First-principles data

Rh(111) (clean surface), surface Rh atom (bonded to 9 Rh, and to Zn of the adsorbate; level with the adsorbate-free surface's top heavy atom; one of 3 alike) beside the adsorbed product of the step ZnEt2 → ZnEt* + Et*, surface concentration Γ = 1.01 nm⁻²
functional: r2SCAN ΔSCF on r2SCAN+rVV10 geometries
remark: its lab check passed, but had no case like this; the product may have lower forms
Rh 3d5/2 core-level binding energy (CLBE, Fermi-level reference, aligned to one measured peak): 306.80 eV
Rh 3d5/2 core-level shift with respect to the substrate line: -0.42 eV
initial-state contribution to the substrate-referenced rhodium 3d5/2 binding-energy shift: -0.49 eV
relaxation contribution to the Rh 3d5/2 chemical shift with respect to the substrate peak: 0.07 eV

N on O's site in amorphous In-Ga-Zn oxide (In:Ga:Zn = 1:2:1), at an O site originally bonded to Ga at 1.95 Å, Ga at 1.98 Å, Zn at 2.03 Å, In at 2.16 Å
functional: HSE06 (relaxed in HSE06)
remark: a learned potential made the glass; not checked against measurements, and a related check on crystals missed; one site in one model
correlation energy U including structural relaxation: -1.02 eV